Simulation summary

Crystal; System; observed; Theory; Calculated bandgap [eV]
rutile-type zirconia(001); 4.8 Å film; bulk ZrO2 (phase not stated): band gap = 5.8 eV (indirect); HSE06@PBE; 4.36